Calculated properties

Formula & Space group & Method & Calculated band gap [eV] \\
\hline
Tl$_2$AgCuI$_4$ & #121 & r²SCAN & 1.16 \\